First-principles data

When a Sn_V center in W₃V₂N₅ in P6̄m2, No. 187 (1 of 8 replaced) is calculated with PBEsol (remark: doubtful: the cells may differ in a second way, such as a distortion that only some of them made, so their differences needn't come from the stated change), the substitution energy is 5.82 eV. We ran PET-OMat-S (machine-learned potential) on an Ir_Co center in AlCo₂Si₂ in P3̄m1, No. 164 (1 of 18 replaced) and found that its substitution energy is 0.08 eV. We ran HSE06 on a Sn_Ge center in Ni₂BaGe in P6₃/mmc, No. 194 (1 of 8 replaced) and found that its substitution energy is 0.35 eV. When B substituting for Ga (site 1 of 2) in GaAl3As4 in Cm (1 in 4) is calculated with PBEsol, the substitution energy is 1.66 eV. When an Y_Hf center (next to 9 Hf, 1 Mo and 4 Pd) in PdMoHf₄ in P4/mmm, No. 123 (1 of 16 replaced) is calculated with MACE-MPA-0 (machine-learned potential), the substitution energy is 0.26 eV. When a Cl_O center in TiO₂ in P3₁21, No. 152 (1 of 18 replaced) is calculated with MACE-MPA-0+D3(BJ) (machine-learned potential), the substitution energy is 2.25 eV. We ran HSE06 on a Te_Sb center in ordered GaP₀.₇₅Sb₀.₂₅ in P1, No. 1 (1 of 4 replaced) and found that its substitution energy is 0.70 eV. We ran HSE06 on a Mn_Zr center in ZrGeO₄ in C2/c, No. 15 (1 of 4 replaced) (remark: doubtful: it includes the strain energy of another functional's geometry) and found that its substitution energy is 8.63 eV. When a Lu_Sc center (next to 8 Co) in Co₃RuSc₄ in P4/mmm, No. 123 (1 of 16 replaced) is calculated with r2SCAN, the substitution energy is 0.31 eV. We ran r2SCAN+SOC on a Sb_Hg center (site 3 of 3) in Hg₃BeS₄ in P1, No. 1 (1 of 12 replaced) (remark: doubtful: it includes the strain energy of another functional's geometry) and found that its substitution energy is 1.51 eV. We ran r2SCAN on a Cd_Al center (site 1 of 2) in Al₃Cu in I4/mmm, No. 139 (1 of 24 replaced) and found that its substitution energy is 0.60 eV. When a Ta_Ca center (next to 3 Ga, 7 In and 3 Pt) in GaIn₃Pt₂Ca₂ in Cm, No. 8 (1 of 8 replaced) is calculated with WC (remark: doubtful: it includes the strain energy of another functional's geometry), the substitution energy is 2.96 eV.